Computed values

* Sc2Pt2Ga3Al (#8), (010)-oriented surface, 6.3-Å-thick slab: r²SCAN+SOC (remark: doubtful: it includes the strain energy of another functional's geometry) surface formation energy 1.71 J/m2
* MoNi2 (#139), (001)-oriented surface, 21.5-Å-thick slab: DFT (LDA) (remark: doubtful: it includes the strain energy of another functional's geometry) surface formation energy 2.64 J/m2
* Ag2CrO2 (P-3m1), (10-10) surface, 7.6 Å film: MS-B86bl (remark: doubtful: it includes the strain energy of another functional's geometry) surface formation energy 0.96 J/m2
* CoFe2Se4 (#12), (010)-oriented surface, 5.2-Å-thick slab: BEEF-vdW (remark: doubtful: it includes the strain energy of another functional's geometry) surface formation energy 0.49 J/m2
* HfV2Ga4 (I4/mmm), (101) surface, 4.0 Å film: DFT-HSE06 (remark: doubtful: it includes the strain energy of another functional's geometry) surface formation energy 1.59 J/m2
* Ti5Sn (#65), (100)-oriented surface, 6.0-Å-thick slab: DFT-r2SCAN surface formation energy 1.82 J/m2
* BaLa5Sb6 (#12), (010)-oriented surface, 13.9-Å-thick slab: BLYP (remark: doubtful: it includes the strain energy of another functional's geometry) surface formation energy 0.72 J/m2
* monoclinic Ba2BiSbO6, (010)-oriented surface, 9.0-Å-thick slab: r²SCAN+D4 (remark: doubtful: it includes the strain energy of another functional's geometry) surface formation energy 1.14 J/m2